| crystal | symmetry | system | functional | remark | result | experiment |
|---|---|---|---|---|---|---|
| ordered Si0.5Ge0.5 | P3m1, No. 156 | neutral antisite germanium on the silicon sublattice, 36-atom supercell | HSE06@PBE | - | calculated maximum bandgap in the neighbourhood of the Fermi energy 0.864 eV; calculated ε(lowest unoccupied) − ε(highest occupied) 0.864 eV | Si0.5Ge0.5 (alloy, amorphous): optical gap = 1.45 eV (film, hydrogenated a-Si,Ge:H, about 50 at.% Ge, glow discharge, Tauc plot) |
| Zr2Sn3S5Se5 | P3m1, No. 156 | sulfur-site phosphorus (site 3 of 5), substitution level 1/15 | PET-OMat-S (machine-learned potential) | doubtful: it includes the strain energy of another functional's geometry | substitutional energy 2.44 eV | - |
| Ti3Mo3Ge2Si | P-62m, No. 189 | - | r2SCAN+SOC | - | calculated bandgap 0.00 eV | - |
| Pd8CuGe2 | Immm | (001) surface, 5.7 Å film | r2SCAN | - | workfunction 5.07 eV | - |
| Ag4Cu intermetallic | Pmmm, No. 47 | (110) face, 9.1 Å thick film | HSE06 | doubtful: it includes the strain energy of another functional's geometry | specific surface energy 0.82 J/m2 | - |
| marcasite-type ruthenium dinitride | - | (001) face, 6.7 Å thick film | optPBE-vdW | - | specific surface energy 1.61 J/m2 | - |
| hexagonal Sb2Te | P-3m1 | I substituting for Te (6-fold site), 1 in 12 | r2SCAN+D3(BJ) | - | average DOS within approximately ±0.4 eV of the Fermi level 0.313 states/eV per atom | - |
| Ba12AlZn2 intermetallic | I4/m, No. 87 | - | HSE06 | - | average DOS within approximately ±0.4 eV of the Fermi level 0.976 states/eV per atom; ΔE_mix vs. I4/m Ba4Al and I4/m Ba4Zn -3.195 meV per atom | - |
| WCo2 intermetallic | Fd-3m, No. 227 | - | PBEsol | - | average DOS within approximately ±0.4 eV of the Fermi level 1.545 states/eV per atom; spin polarization near E_F -6.82 %; largest on-site spin moment 0.205 Bohr magnetons | - |
| titanium antimonide Ti3Sb | Pm-3n, No. 223 | antimony-site phosphorus, substitution level 1/8 | PBEsol | - | average DOS within approximately ±0.4 eV of the Fermi level 1.387 states/eV per atom | - |
| hafnium zirconium copper silicide HfZrCuSi4 | Cmcm, No. 63 | (001) face, 5.5 Å thick film | PBEsol | - | workfunction 4.39 eV | - |
| BaNi4Au8 intermetallic | I4/mmm, No. 139 | neutral antisite nickel on the gold sublattice (14-fold site), 26-atom supercell, elemental reference states | r2SCAN | - | E_f 0.85 eV | - |
| cubic perovskite RbUO3 | - | rubidium-site cesium, substitution level 1/7 | r2SCANh | doubtful | calculated maximum bandgap in the neighbourhood of the Fermi energy 2.602 eV | - |
| ordered Na2AlScTe1.5Se2.5 | Cm, No. 8 | - | revTPSS | doubtful: it includes the strain energy of another functional's geometry | ΔE_mix vs. P2/m Na2AlScTe4 and P2/m Na2AlScSe4 22.89 meV per atom | - |
| Ba7Sr4Ca intermetallic | P-3m1, No. 164 | - | LDA | doubtful: it includes the strain energy of another functional's geometry | E_f 0.10 eV per atom | - |
| ordered HgS0.5Te0.5 | Fdd2, No. 43 | - | PBEsol | - | calculated bandgap 0.00 eV | - |
| ordered Ta0.75Nb0.25Co3 | Cmmm, No. 65 | - | r2SCAN | - | average DOS within approximately ±0.4 eV of the Fermi level 0.824 states/eV per atom | - |
| AgNCO | P21/m, No. 11 | silver-site ruthenium, substitution level 1/8 | DD-PBE0 | - | calculated maximum bandgap in the neighbourhood of the Fermi energy 3.428 eV; calculated ε(lowest unoccupied) − ε(highest occupied) 3.428 eV; total spin magnetic moment of the cell 3 Bohr magnetons; largest on-site spin moment 2.131 Bohr magnetons | - |
| YScO3 | Pnma | (001) surface, 10.8 Å film | LDA | doubtful: it includes the strain energy of another functional's geometry | specific surface energy 1.65 J/m2 | - |
| ZrAu2Al | P63/mmc | (10-10) surface, 7.6 Å film | MS-B86bl | - | calculated bandgap 0.00 eV | - |
| Fr2AsOF5 | I4mm, No. 107 | (100) face, 6.4 Å thick film | HSE06 | - | calculated bandgap 5.21 eV | - |
| PdAgZn2 intermetallic | P4/mmm, No. 123 | (110) face, 6.0 Å thick film | PBEsol | - | calculated bandgap 0.00 eV | - |
| potassium rhodium fluoride KRhF6 | R-3m, No. 166 | (11-20) face, 11.3 Å thick film | PBEsol | - | average DOS within approximately ±0.2 eV of the Fermi level 0.900 states/eV per atom; spin polarization near E_F -100 %; largest on-site spin moment 0.941 Bohr magnetons | - |
| CaSc2In3 intermetallic | P4/mmm, No. 123 | (110) face, 10.1 Å thick film | HSE12s | doubtful: it includes the strain energy of another functional's geometry | specific surface energy 0.78 J/m2 | - |
| RbGeF2Cl | P21/m, No. 11 | (010) face, 18.0 Å thick film | r2SCAN-L | - | E_vac − E_VBM 6.00 eV | - |
| ordered ZnTe0.25Se0.75 | R-3m, No. 166 | - | rVV10 | - | hole effective mass m_h* harmonically averaged over directions 0.396 m_0; isotropic shear modulus μ (Hill approximation) 15.23 GPa; Young's modulus (Voigt–Reuss–Hill average) 38.70 GPa; elastic stiffness coefficient c11 83.40 GPa; elastic stiffness coefficient c12 28.81 GPa; elastic stiffness coefficient c13 10.08 GPa | - |
| NbPdGe | P-62m | neutral Nb-on-Pd antisite, 27-atom cell, from the pure elements | optB88-vdW | doubtful: it includes the strain energy of another functional's geometry | E_f 0.11 eV | - |
| chromium manganese selenide CrMnSe4 | - | neutral selenium vacancy (next to 2 Cr and 1 Mn) in a sheet, 36-atom supercell | r2SCAN+rVV10 | - | average DOS within approximately ±0.4 eV of the Fermi level 0.328 states/eV per atom; spin polarization near E_F 67.57 %; total spin magnetic moment of the cell 32.51 Bohr magnetons; largest on-site spin moment 3.486 Bohr magnetons | - |
| Au2SiTe4 | I-42m, No. 121 | - | PET-OMat-S (machine-learned potential) | - | E_f -0.03 eV per atom | - |
| HfTa5C6 | P4/mmm | neutral C vacancy (site 2 of 4), 48-atom cell | r2SCAN+SOC | - | average DOS within approximately ±0.4 eV of the Fermi level 0.291 states/eV per atom | - |
| Ag3Cu2Al3 intermetallic | R3m, No. 160 | - | EAM (force field) | without LO-TO splitting | highest Γ-point phonon frequency 294 1/cm | - |
| yttrium scandium selenide YScSe2 | P-3m1, No. 164 | - | r2SCAN+SOC | - | average DOS within approximately ±0.4 eV of the Fermi level 0.599 states/eV per atom | - |